Compound  Case  Functional  Remark  Quadrupole coupling C_Q of ¹⁷O [MHz]
low-density a-InGaZnO₄ (ρ = 5.24 g/cm³)  O atom (bonded to 1 In and 2 Ga at 1.84 to 2.11 Å) (the lower in coupling of 2 such), undefected host, quenched structure no. 1  LAK on r2SCAN geometries  such values missed their lab check; a learned potential made the glass  -4.69